| Compound | Case | Functional | Remark | Result |
|---|---|---|---|---|
| reaction NiCp(NO)(g) + 2 Al(CH3)3(g) → NiAl(s) + Al(CH3)2Cp(g) + HCN(g) + CO(g) + 3/2 H2(g) + 2 CH4(g) | - | r2SCAN+rVV10//rev-vdW-DF2 | this method missed its lab check, putting depositions too far uphill | electronic energy of reaction -1.55 eV; Gibbs free energy change at 200 °C for gaseous reactants and products each at 1 bar -3.72 eV; Gibbs free energy change at 300 °C for gaseous reactants and products each at 1 bar -4.10 eV; Gibbs free energy change at 400 °C for gaseous reactants and products each at 1 bar -4.49 eV |
| monoclinic (P21/c) ZrO2 with La on 12.5% of the cation sites and compensating vacancies on 3.12% of the O sites, with the dopants filling adjacent cation planes in turn, normal to the polar phase's a axis | relaxed lattice, Zr28La4O62 simulation cell | r2SCAN+rVV10 | not checked against measurements | pseudocubic short-axis length 5.213 Å; middle pseudocubic lattice parameter 5.226 Å; max(apc, bpc, cpc) 5.370 Å |